According to r²SCAN, an O atom (bonded to 2 In and 1 Zn; 3.90 Å from the defect) at an O vacancy holding one H (charge -1; as H on metal; the missing O was bonded to 2 In and 1 Ga; nearest metals Ga at 1.7 Å, In at 1.8 Å, In at 2.2 Å, Ga at 3.3 Å and Zn at 3.5 Å) in a-InGaZnO4 cooled at a rate of 3 × 10¹² K/s (remark: not checked against measurements; a learned potential made the glass; it may ionize in a larger cell; metals trap two of the electrons, and in HSE06 such forms are almost never as stable as charge +1; without the cell's charged background, about 0.2 eV higher per unit of positive charge; with the core hole its sign may differ) has an initial-state O 1s binding-energy shift (relative to its element's mean in the defect-free film) of -0.77 eV and an initial-state O 1s binding-energy shift (relative to the same atom without the defect) of -0.12 eV.